Calculated properties

With ωB97M-V/SMD//B3LYP-D4, we obtain for the second transition state in the aqueous oxidation of the Si-Si bond of SiF3-Si(GeH3)3 (a cluster model of SiGe) by peracetic acid (3 further explicit waters, etchant at 1 mol/L, multistep oxidation; at this point: Si-O forms, Si-Si breaks, O-O breaks and H transfer) a WBI(Si–Si_leaving) of 0.69, an IAO net charge q(Si) of the central atom of 1.75 e and an IAO charge q(Si) of the leaving atom of -0.08 e. With r2SCAN+rVV10, we obtain for the reaction N-H* + N-ZnEt* → (N)2Zn* + C2H6 (later ligand exchange; following N-H* + ZnEt2 → N-ZnEt* + C2H6; the grafted Zn is bonded to one N and one NH2 of the surface) on β-Si3N4(0001) with 6.0 NH2 and 6.0 NH per nm² (1.50 nm² cell) a TS bond length of the new H-C bond of 1.40 Å, a TS bond length of the new Zn-N bond of 2.19 Å, a TS bond length of the scissile N-H bond of 1.38 Å, a TS bond length of the scissile Zn-C bond of 2.24 Å and a lower bound on the imaginary barrier frequency ω‡ of 1443 cm-1. Calculations on Cd on Ge's site in rutile GeO2 [P42/mnm] (in its lowest form at each charge) with HSE (remark: the supercell may bias an open shell's anisotropy; not checked against measurements) yield a slope of defect formation energy vs. (001) biaxial tensile strain, charge state -1, Fermi level at VBM of -269 meV/% and a dE^f/dε under [100] uniaxial tension, charge state -1, E_F = E_V of -74 meV/%. With BEEF-vdW on rev-vdW-DF2 geometries, we obtain for an ordered monolayer of the phosphonic acid C6H7O3P (R-PO(OH)2 → RPO3H* + ½ H2, R = phenyl) on bare θ-TaN(0001), Ta termination (molecular coverage 3.36 nm⁻², 1 per periodic cell) (remark: not checked against measurements; the uncoated surface has a lower, rebuilt form; a packing that reacted further is lower, so the layer may not last) a reaction energy per molecule relative to the uncoated surface and gas-phase molecules (negative = favorable) of -2.78 eV. With rev-vdW-DF2, we obtain for the reaction Ti(CH3)2(Cp)* → Ti(CH3)(Cp)* + CH3* on Si/Ti-terminated Ti5Si3(0001) (remark: this method missed its lab check; the program warned about an electronic state; the barrier may be far too high, as the path may not begin at the reactant's lowest pose) a barrier height from the adsorbed reactant to the transition state of 0.41 eV. Calculations on an O vacancy near the interface of amorphous HfO2 on amorphous SiO2 (1.5 Å into the amorphous SiO2 from interface 1) with TASK (remark: one site in one model; shallow levels aren't counted; the carrier is trapped on other atoms nearby) yield a stable defect charge at E_F − E_V = 0, with E_V that of a-HfO2 of 2 e and a stable charge state at the CBM of amorphous HfO2 of -2 e. With r²SCAN, we obtain for Ta at the Σ5 (001) twist GB in fcc Ir (area per solute atom of 0.74 nm²) (remark: not checked against measurements) a surface segregation energy from a substitutional site in bulk Ir, solute at its most stable site on either fracture surface (negative if bound) of -0.38 eV. Calculations on the recoil ejection of AlF from the surface of initially clean Al(111) with 21.8 F atoms added per nm² (collective kick of the AlF unit (shared ligands in) along the surface normal, outward, 3 Al–Al, 5 Al–F and 1 F–Al bonds to the surface, Al at −1.01 Å relative to the highest atom, 0.83 nm² cell, 0 K, one 12.74 eV trajectory) with r2SCAN molecular dynamics yield a PE gain (t = 85.7 fs) of 6.85 eV, a PE gain (t = 111.96 fs) of 8.04 eV, a PE gain (t = 137.9 fs) of 8.17 eV, a PE gain (t = 163.4 fs) of 8.02 eV and a PE gain (t = 187.22 fs) of 8.56 eV.